Calculated properties

When a Zn atom (bonded to 4 O; to 5 O without the defect; 3.41 Å from the defect) at interstitial H (charge -1; as a hydroxyl; nearest metals Ga at 2.4 Å, Ga at 2.4 Å, Zn at 2.5 Å, In at 3.1 Å and In at 3.2 Å) in amorphous InGaZnO4 (cooled at 3 K/ps) is calculated with LAK on r2SCAN geometries (remark: such values missed their lab check; a learned potential made the glass; metals trap two of the electrons, and in HSE06 such forms are almost never as stable as charge +1; includes a lasting rearrangement of the glass), the QCC C_Q for Zn-67 is 23.8 MHz.